DFT results

In the lab, Pt7Cu (Fm-3m) shows a = 7.789 Å (kitagohaite, Ca7Ge type, powder XRD). According to DFT (r2SCAN), Pt7Cu (Fm-3m) has a unit-cell parameter a of 7.812 angstrom.
At the DFT (PBEsol) level, Fr3KBr2Cl2 (Cmmm) shows a formation enthalpy of -1.9 eV atom⁻¹.
According to DFT (PBEsol), a ruthenium substitutional on beryllium in wurtzite beryllia (P6₃mc) (doped with 5.56% ruthenium) has a M_tot per cell of 2.002 μ_B and a largest local spin magnetic moment μ_spin of 1.403 μ_B.
According to DFT (r2SCAN), Nb3S4 (P63/m) has a N(E) within ~0.4 eV of E_F of 0.417 states/eV per atom.
At the rVV10 level, a (100)-oriented tetragonal UCuPO surface (P4/nmm) (7.4 Å slab) shows a N(E) within ~0.2 eV of E_F of 0.721 states/eV per atom, a spin polarisation of the electronic states near the Fermi level of 90.69 % and a largest local spin magnetic moment μ_spin of 1.726 μ_B.
According to r²SCAN+rVV10, a (010)-oriented orthorhombic CoNi₅ surface (Cmmm) (10.4 Å slab) has a net spin moment of 0.9 μ_B/atom.
At the DFT (LDA) level, a neutral vacancy on the nickel sublattice (next to 7 Fe, 4 Ni and 1 Si) in monoclinic Fe₅Ni₆Si (C2/m) (24 atoms per supercell) shows a N(E) within ~0.4 eV of E_F of 0.834 states/eV per atom, a spin polarisation of the electronic states near the Fermi level of -43.39 %, a M_tot per cell of 31.07 μ_B and a largest local spin magnetic moment μ_spin of 2.658 μ_B.
According to DFT (r2SCAN), monoclinic Co₂Hf₃Si₄ (C2/m) has a volume of 15 A^3/atom.
According to DFT (r2SCAN), ilmenite-type zinc metagermanate has a volume of 10 A^3/atom.
According to AM05, a beryllium substitutional on cobalt in L12 CoPt₃ (1 of 8 replaced) has a N(E) within ~0.4 eV of E_F of 1.316 states/eV per atom, a spin polarisation of the electronic states near the Fermi level of -43.24 % and a largest local spin magnetic moment μ_spin of 1.977 μ_B.
According to SevenNet-0 (machine-learned potential), orthorhombic SrCa₄Bi₂O₂ (Pmm2) has a polycrystalline transverse sound velocity of 2.037 km/s and a Debye temperature Θ_D from the average sound velocity of 229.1 K.
According to DFT (PBEsol), the (100) surface of Cu2AlBS4 (I-4) (12.7 Å film) (remark: doubtful: the cells may differ in a second way, such as a distortion that only some of them made, so their differences needn't come from the stated change) has an electron affinity (EA) of 4.9 eV.
At the hybrid DFT (HSE06) level, a (100)-oriented orthorhombic Zr₃Ga₅ surface (Cmcm) (8.8 Å slab) shows a N(E) within ~0.2 eV of E_F of 0.384 states/eV per atom.
At the PBEsol+SOC level, a ruthenium substitutional on iridium in rhombohedral IrAlF₆ (R3̄) (1 of 4 replaced) (remark: doubtful) shows a M_tot per cell of 0.180 μ_B, a largest local spin magnetic moment μ_spin of 0.146 μ_B and a highest atom-resolved orbital moment m_L in absolute value of 0.323 μ_B.
At the PBEsol+DMFT level, triclinic Fe₂NiP (P1) shows a highest long-lived on-site d-electron moment in the paramagnetic (PM) phase of 1.910 μ_B and a max. instantaneous d moment of 2.397 μ_B.
According to DFT (r2SCAN), a (110)-oriented cubic MgScCuZn surface (F4̄3m) (9.0 Å slab) has a work function φ of 3.8 eV.